Calculated properties

alpha-GeTe, (11-20) surface plane, 6.2 Å slab by r²SCAN → VBM depth below vacuum 4.86 eV
LiAl5O8 (space group Pmna), neutral Al vacancy (site 3 of 3), 28-atom cell, from the pure elements by r²SCAN (remark: doubtful: it includes the strain energy of another functional's geometry) → energy of formation 12.99 eV
AuCuIn2O4 (gold copper indium oxide) (space group C2/m, #12), (010) surface plane, 6.6 Å slab by PBE+D3(BJ) → VBM depth below vacuum 4.64 eV
K2TaNbO6 (potassium tantalum niobium oxide) (space group Pm, #6), substitutional hafnium impurity at the niobium site, 1 of 4 replaced by r²SCAN → maximum site-projected spin moment 0.077 Bohr magnetons
RuIr2NiSi8 (ruthenium iridium nickel silicide) (space group Cmmm, #65), substitutional gallium impurity at the iridium site, 1 of 4 replaced by r²SCAN → cell length a 7.949 angstrom, lattice constant b 11.35 angstrom, c lattice constant 3.939 angstrom, mean dopant-site bond length (CN = 8) 2.588 angstrom, volume change per atom 1.519 %
Sr2FeH6 (strontium iron hydride) (space group Fm-3m, #225), (111) surface plane, 17.2 Å slab by GGA-PBE (remark: doubtful) → EA 1.25 eV
Nb3CN2 (space group P-6m2, #187), substitutional molybdenum impurity at the niobium site (next to 3 C and 3 N), 1 of 12 replaced by GGA-PBEsol → density of electronic states g(E) within roughly 0.4 eV on either side of the Fermi level 0.342 states/eV per atom
Nb-Mo compound NbMo2 (space group P-3m1, #164), (0001) surface plane, 11.2 Å slab by PET-OMAD-S (machine-learned potential) → surface energy γ 3.22 J/m^2
orthorhombic perovskite BaZrS3, (100) surface plane, 7.1 Å slab by GGA-PBEsol → VBM depth below vacuum 6.05 eV
L12 ScIn3 (space group Pm-3m), (111) surface, 10.3 Å film by r²SCAN (remark: doubtful: it includes the strain energy of another functional's geometry) → surface energy γ 0.59 J/m^2
TiW2HfSi4 (titanium tungsten hafnium silicide) (space group Pmm2, #25), substitutional germanium impurity at the silicon site (next to 2 Hf, 6 Si, 1 Ti and 3 W), Ge doping level: 12.5% by r²SCAN (remark: doubtful: the cells may differ in a second way, such as a distortion that only some of them made, so their differences needn't come from the stated change) → density of electronic states g(E) within roughly 0.4 eV on either side of the Fermi level 0.475 states/eV per atom
TiSi (titanium silicide) (space group Cmmm, #65), (010) surface plane, 12.4 Å slab by LDA → density of electronic states g(E) within roughly 0.2 eV on either side of the Fermi level 0.683 states/eV per atom
PtNiTe2 (platinum nickel telluride) (space group R3m, #160), (11-20) surface plane, 7.8 Å slab by LDA → density of electronic states g(E) within roughly 0.2 eV on either side of the Fermi level 0.645 states/eV per atom
ReGe2 (space group C2/m) by r²SCAN → cell length a 9.049 angstrom, lattice constant b 3.205 angstrom, c lattice constant 7.528 angstrom, density ρ 11.40 g/cc, average nearest-neighbor distance ⟨d_NN⟩ 2.544 angstrom, angle between the a and c axes of the conventional cell 117.8 degrees
B2 ZrRu (space group Pm-3m) by r²SCAN → density of electronic states g(E) within roughly 0.2 eV on either side of the Fermi level 0.258 states/eV per atom, Fermi-surface average of v_F 7.454 10⁵ m/s
Mo2S3Se (space group P21/m, #11), 2D sheet, layer count 1 by HSE06@PBE (remark: doubtful) → VBM depth below vacuum 6.09 eV